Simulation summary

Calculations on an In atom (with a share of the trapped electrons; neighbours O at 2.06, 2.21, 2.23, 2.31 and 2.33 Å; nearest metal In at 2.74 Å; 2.71 Å from the defect) at interstitial H (charge -1; as a hydroxyl; nearest metals Zn at 2.6 Å, In at 2.7 Å, In at 2.7 Å, Ga at 3.0 Å and Ga at 3.3 Å) in underdense amorphous InGaZnO4 of density 5.24 g/cm³ with DFT (r2SCAN) (remark: not checked against measurements; a learned potential made the glass; metals trap two of the electrons, and in HSE06 such forms are almost never as stable as charge +1; includes a lasting rearrangement of the glass; without the cell's charged background, about 0.2 eV higher per unit of positive charge; with the core hole its sign may differ) yield an initial-state In 1s binding-energy shift (relative to its element's mean in the defect-free film) of 0.01 eV and an initial-state In 1s binding-energy shift (relative to the same atom without the defect) of 0.18 eV.